DFT results

the Mo adatom on Mo/Si-terminated A15 Mo3Si(100) (ideal cut, lowest-energy termination) was studied in RPBE + transition-state theory with r2SCAN vibrations (remark: the same calculation in r2SCAN missed its lab check on pure metals' adatoms), where its log10 of the defect's own diffusion coefficient in cm²/s at 300 °C (along the faster of two perpendicular surface axes) equals -16.1, its log10 of the surface mass-transport diffusivity δD in cm³/s at 100 °C (along the faster of two perpendicular surface axes, stoichiometric crystal) equals -47.6, its log10 of the surface mass-transport diffusivity δD in cm³/s at 300 °C (along the faster of two perpendicular surface axes, stoichiometric crystal) equals -34.4 and its log10 of the surface mass-transport diffusivity δD in cm³/s at 400 °C (along the faster of two perpendicular surface axes, stoichiometric crystal) equals -30.7.